Calculated properties

isolated neutral Ne–Ca atom pair, lowest-energy state found, zero impact parameter, as a function of c.m. collision energy | scalar-relativistic PBE0 (remark: not checked against measurements) | classical turning point at 1 eV: 1.986 Å | classical turning point at 3 eV: 1.694 Å | classical turning point at 10 eV: 1.408 Å | classical turning point at 30 eV: 1.134 Å | classical turning point at 100 eV: 0.815 Å | classical turning point at 300 eV: 0.593 Å
an isolated pair of neutral Cu and As atoms, lowest electronic state found, head-on collision, by centre-of-mass energy | scalar-relativistic PBE0 (remark: not checked against measurements) | classical turning point at 1 eV: 1.708 Å | classical turning point at 3 eV: 1.619 Å | classical turning point at 10 eV: 1.447 Å | classical turning point at 30 eV: 1.239 Å | classical turning point at 100 eV: 0.997 Å | classical turning point at 300 eV: 0.791 Å
isolated neutral Ca–Kr atom pair, lowest-energy state found, zero impact parameter, as a function of c.m. collision energy | scalar-relativistic Hartree-Fock (remark: not checked against measurements) | classical turning point at 1 eV: 2.686 Å | classical turning point at 3 eV: 2.230 Å | classical turning point at 10 eV: 1.833 Å | classical turning point at 30 eV: 1.481 Å | classical turning point at 100 eV: 1.103 Å | classical turning point at 300 eV: 0.814 Å
an isolated pair of neutral La and Pt atoms, lowest electronic state found, head-on collision, by centre-of-mass energy | scalar-relativistic r2SCAN (remark: not checked against measurements; r2SCAN's free La atom has a configuration that isn't the lowest in ωB97M-V; lacks spin-orbit coupling, which matters here) | classical turning point at 1 eV: 1.784 Å | classical turning point at 3 eV: 1.741 Å | classical turning point at 10 eV: 1.637 Å | classical turning point at 30 eV: 1.473 Å | classical turning point at 100 eV: 1.243 Å
isolated neutral Ar–K atom pair, lowest-energy state found, zero impact parameter, as a function of c.m. collision energy | scalar-relativistic ωB97M-V (remark: not checked against measurements) | classical turning point at 1000 eV: 0.4623 Å | classical turning point at 3000 eV: 0.2988 Å
isolated neutral Cl–La atom pair, lowest-energy state found, zero impact parameter, as a function of c.m. collision energy | scalar-relativistic PBE0 (remark: not checked against measurements) | classical turning point at 1 eV: 1.848 Å | classical turning point at 3 eV: 1.785 Å | classical turning point at 10 eV: 1.639 Å | classical turning point at 30 eV: 1.422 Å | classical turning point at 100 eV: 1.133 Å | classical turning point at 300 eV: 0.850 Å
isolated neutral Be–Mn atom pair, lowest-energy state found, zero impact parameter, as a function of c.m. collision energy | scalar-relativistic Hartree-Fock (remark: not checked against measurements) | classical turning point at 1000 eV: 0.2883 Å | classical turning point at 3000 eV: 0.1711 Å
isolated neutral Sr–Au atom pair, lowest-energy state found, zero impact parameter, as a function of c.m. collision energy | scalar-relativistic PBE0 (remark: not checked against measurements) | classical turning point at 1 eV: 2.050 Å | classical turning point at 3 eV: 1.936 Å | classical turning point at 10 eV: 1.724 Å | classical turning point at 30 eV: 1.480 Å | classical turning point at 100 eV: 1.202 Å | classical turning point at 300 eV: 0.961 Å